DFT results

compound; symmetry; system; functional; remark; result
amorphous phase of In-Ga-Zn-O with 2:1:1 cation stoichiometry; -; "O atom (bonded to 4 In; 3.02 Å from the defect) at interstitial H (charge +1; as a hydroxyl; nearest metals Zn at 2.5 Å, In at 2.6 Å, In at 2.7 Å, In at 2.9 Å and In at 3.2 Å)"; r²SCAN; "such values missed their lab check; a learned potential made the glass"; "¹⁷O quadrupole coupling C_Q (eQV_zz/h) 2.80 MHz; electric field gradient asymmetry parameter 0.16"
the gas-phase dissociative electron attachment e⁻ + MnCl2 → MnCl + Cl⁻; -; -; r2SCAN-D4//ωB97X-D3(BJ); not checked against measurements; thermodynamic threshold (T = 0 K) 0.94 eV
bare amorphous HfO2; -; "etch step *HfBr3 + HBr(g) → *HfBr3-Br + H (on 1 O) (HBr splitting its H-Br bond; once the site has reacted with 3 HBr), 1.19 nm² cell"; r2SCAN+rVV10; "not checked against measurements; a higher saddle may lie on the way; a lower path may exist; a surface atom is also pulled from its site; one patch of a glass that a learned potential made; other bonds change too; the product isn't quite the equation's; the saddle covers only a later part of the step; the saddle covers only part of the step; the saddle may be that of another motion"; reverse activation barrier, Ea,rev 0.80 eV
gas-phase ion-pair formation e⁻ + SiPhCl2 → SiPhCl⁺ + Cl⁻ + e⁻; -; -; B2GP-PLYP-D3(BJ)//ωB97X-D3(BJ); not checked against measurements; thermodynamic threshold (T = 0 K) 7.82 eV
gas-phase reaction TiCl3(NSi2H6) → TiCl3 + NSi2H6; -; NSi2H6: disilylamido; a collision-limit estimate on PBE0-D3(BJ); not checked against measurements; "log10 of the upper limit to the high-pressure-limit rate constant (s⁻¹) at 200 °C -19.3; log10 of the upper limit to the high-pressure-limit rate constant (s⁻¹) at 300 °C -12.5; log10 of the upper limit to the high-pressure-limit rate constant (s⁻¹) at 400 °C -7.8"
gas-phase DEA reaction SiHCl2I + e⁻ → SiHCl2⁻ + I; -; -; B2GP-PLYP-D3(BJ)//ωB97X-D3(BJ); not checked against measurements; thermodynamic threshold (T = 0 K) 0.87 eV
amorphous Si3N4 film surface with NH2 and NH site densities of 4.3 and 4.3 nm⁻², respectively; -; reaction N-H* + SiH(NMe2)3 → N-Si(NMe2)3* + H2 (SiH(NMe2)3 = tris(dimethylamino)silane), 1.16 nm² supercell, gas pressure 10 Pa; transition-state theory on HSE06-D3(BJ)//r2SCAN+rVV10; "r2SCAN+rVV10 missed its lab check on sticking probabilities; its edge-sharing tetrahedra may be unusually reactive; one patch of a glass that a learned potential made; the adsorbed and transition states count from slightly different forms of the surface; the slab has a lower form; with estimated vibrations"; "log10 of the site-normalised net rate (s⁻¹) at 150 °C, parallel reactions not considered -13.8; log10 of the site-normalised net rate (s⁻¹) at 250 °C, parallel reactions not considered -11.7; log10 of the site-normalised net rate (s⁻¹) at 350 °C, parallel reactions not considered -10.2; log10 of the site-normalised net rate (s⁻¹) at 450 °C, parallel reactions not considered -9.1"
gas-phase DEA reaction MoS2 + e⁻ → MoS⁻ + S; -; -; CCSD(T)//ωB97X-D3(BJ); "not checked against measurements; a large triples correction"; thermodynamic threshold (T = 0 K) 3.20 eV
amorphous In-Zn oxide (In:Zn = 5:1); -; "In atom (bonded to 6 O; 2.57 Å from the defect) at an O vacancy holding two H (charge +2; as one H on metal and a hydroxyl; the missing O was bonded to 3 In; nearest metals In at 2.1 Å, In at 2.1 Å, In at 2.3 Å, In at 3.4 Å and In at 3.6 Å)"; r²SCAN; "such values missed their lab check, which had only other elements; a learned potential made the glass; includes a lasting rearrangement of the glass; the sign means little, as η is near 1"; "¹¹⁵In quadrupolar coupling constant C_Q 168 MHz; electric field gradient asymmetry parameter 1"
the gas-phase reaction Ti(C5Me5)(OMe)3 + H2O → Ti(OH)(OMe)3 + C5Me5H; -; -; ωB97M-V//PBE0-D3(BJ); "not checked against measurements; the barrier from the reactants' complex may be much higher"; "enthalpy of activation at 298 K (one step, relative to separated reactants) 115.8 kJ/mol; activation Gibbs energy ΔG‡ at 298 K and 1 bar for a single step, with separated reactants as the zero of energy 162 kJ/mol; activation Gibbs energy ΔG‡ at 500 K and 1 bar for a single step, with separated reactants as the zero of energy 194 kJ/mol; activation Gibbs energy ΔG‡ at 700 K and 1 bar for a single step, with separated reactants as the zero of energy 225 kJ/mol"
Si(100)-(2×1), with one H on each dimer atom; -; reaction Si-H* + Hf(NEtMe)4 → Si-Hf(NEtMe)3* + HNEtMe (ligand exchange on a hydrogen-ended surface), 1.18 nm² cell; ωB97M-V//r2SCAN+rVV10; "not checked against measurements; a lower path may exist; crowded by its periodic images"; "activation energy with respect to the adsorbed reactant 0.87 eV; transition state energy with respect to the isolated reactants -0.12 eV; ΔE‡_rev (adsorbed products) 0.41 eV"
methylated a-SiO2 slab modeling SiOCH, bearing 2.8 Si-CH3 groups and 1.4 OH groups per nm²; -; "reaction O-H* + Ta(NtBu)(NMe2)3 → O-Ta(NHtBu)(NMe2)3* (Ta(NtBu)(NMe2)3 = (tert-butylimido)tris(dimethylamido)tantalum) at a full inhibitor layer of (dimethylamino)trimethylsilane (bound by SiMe3(NMe2) + H* → SiC3H9* + C2H7N; 0.7 per nm²), simulation cell cross-section 1.45 nm²"; optB88-vdW//r2SCAN+rVV10; "not checked against measurements; one patch of a glass that a learned potential made; the slab may have a lower form"; "TS energy relative to separated reactants -0.32 eV; energy barrier with respect to the adsorbed state 0.97 eV; shift of the transition-state energy by the inhibitor, inhibited less uninhibited surface, each at its best site 0.78 eV; ΔEr for forming the adsorbed products from the non-interacting reactants -1.71 eV"
monoclinic O2Zr; P2_1/c, no. 14; Ge hopping between interstitial positions, path: the lowest for long-range travel within one plane, charge +4; r²SCAN; "a rival form or path lies close; not checked against measurements"; "pressure derivative of the migration barrier, dE_m/dP -3.6 Å^3; biaxial strain sensitivity of the activation energy for migration, (001) plane, tension positive -99 meV/%; slope of the hopping barrier versus tensile strain for uniaxial loading along [100] 110 meV/%"
SiO2 on the Si3N4 substrate in model 2; -; "O atom (bonded to 2 Si at 1.62 to 1.63 Å with an angle of 128°; 5.8 Å into the amorphous SiO2 from the interface) in a stack"; PBEsol ΔSCF on HSE06 geometries; "atoms' shifts narrowly missed their lab check; one small model of the interface"; "O 1s binding energy shift relative to the average inside the amorphous SiO2 -0.15 eV; ΔEB(O 1s, initial state) relative to the amorphous SiO2 interior mean -0.18 eV; total minus initial-state O 1s core-level shift (both relative to the mean line inside the amorphous SiO2) 0.03 eV"
clean (0001) surface of ruthenium; -; "C atom (in C8H10ORu; bonded to 3 H and C) of reacted RuCpEt(CO)2 (split into C8H10ORu (on Ru) and CO (on Ru)), coverage 0.99 × 10¹⁴ cm⁻²"; r2SCAN ΔSCF on r2SCAN+rVV10 geometries; "not checked against measurements; other products may be lower"; "core-level C 1s binding-energy shift (relative to C bonded to 3 H and C in gaseous RuCpEt(CO)2, after adding the adsorbate-free surface's work function) -0.71 eV; initial-state part of the C 1s shift (relative to C bonded to 3 H and C in gaseous RuCpEt(CO)2, after adding the adsorbate-free surface's work function) 1.07 eV; final-state (screening) part of the C 1s shift (relative to C bonded to 3 H and C in gaseous RuCpEt(CO)2, after adding the adsorbate-free surface's work function) -1.78 eV"
gaseous Zn(CH2tBu)Cl; -; name: chloro(neopentyl)zinc; ωB97M-V//ωB97X-D3(BJ); not checked against measurements; "adiabatic IP 9.26 eV; adiabatic electron affinity Eea 0.25 eV; vertical detachment energy of the anion 1.25 eV"